Computed values

DFT-r2SCAN predicts that MoRhAl2 (P4/mmm) has a density of states N(E) averaged over approximately EF ± 0.2 eV of 0.532 states/eV per atom, a mean carrier speed at the Fermi energy of 6.096 10⁵ m/s, a Voigt–Reuss–Hill shear modulus of 100.9 GPa, a polycrystalline Young's modulus (Hill) of 257.9 GPa, an elastic stiffness constant C11 of 349.7 GPa and an elastic stiffness constant C12 of 82.47 GPa.
DFT-PBE predicts that cubic intermetallic ZrRu3 (Pm-3m, No. 221) has a density of states N(E) averaged over approximately EF ± 0.2 eV of 1.138 states/eV per atom and a mean carrier speed at the Fermi energy of 4.465 10⁵ m/s.
DFT-PBEsol predicts that SbIn (Pm-3m) (on the lattice of RhIn) has a density of states N(E) averaged over approximately EF ± 0.2 eV of 0.393 states/eV per atom, a mean carrier speed at the Fermi energy of 16.59 10⁵ m/s, a direction-averaged Drude plasma frequency of 14.64 eV and a direction-averaged resistivity scaling figure of merit (ρ0λ) of 4.277 10⁻¹⁶ Ω m².
DFT-r2SCAN gives Cu3Au-type SnPt3 (+1% (001) biaxial strain) a density of states N(E) averaged over approximately EF ± 0.2 eV of 0.270 states/eV per atom, a mean carrier speed at the Fermi energy of 3.359 10⁵ m/s, a direction-averaged Drude plasma frequency of 2.323 eV, a ħω_p,ab of 2.218 eV, an intraband plasma energy for polarisation parallel to the c axis of 2.521 eV and a direction-averaged resistivity scaling figure of merit (ρ0λ) of 35.26 10⁻¹⁶ Ω m².
DFT-PBEsol gives rock-salt LaSe (Fm-3m, No. 225) a density of states N(E) averaged over approximately EF ± 0.2 eV of 0.599 states/eV per atom, a mean carrier speed at the Fermi energy of 6.827 10⁵ m/s, a direction-averaged Drude plasma frequency of 5.502 eV and a direction-averaged resistivity scaling figure of merit (ρ0λ) of 11.73 10⁻¹⁶ Ω m².
DFT-PBEsol gives tetragonal CsO2 (+3% (110) biaxial strain) a density of states N(E) averaged over approximately EF ± 0.2 eV of 2.188 states/eV per atom, a mean carrier speed at the Fermi energy of 0.898 10⁵ m/s, a direction-averaged Drude plasma frequency of 1.767 eV, a direction-averaged resistivity scaling figure of merit (ρ0λ) of 14.30 10⁻¹⁶ Ω m², a strain energy of 7.011 meV/atom and an avg. in-plane stress (+ = tension) of 1.363 GPa.
DFT-PBEsol predicts that cubic intermetallic Mo3Ti (Pm-3n, No. 223) has a density of states N(E) averaged over approximately EF ± 0.2 eV of 0.922 states/eV per atom, a Voigt–Reuss–Hill shear modulus of 70.00 GPa, a polycrystalline Young's modulus (Hill) of 190.7 GPa, an elastic stiffness constant C11 of 425.1 GPa, an elastic stiffness constant C12 of 133.4 GPa and an elastic stiffness constant C44 of 40.73 GPa.
MS2 gives AlB2-type HfB2 (P6/mmm, No. 191) a density of states N(E) averaged over approximately EF ± 0.2 eV of 0.100 states/eV per atom.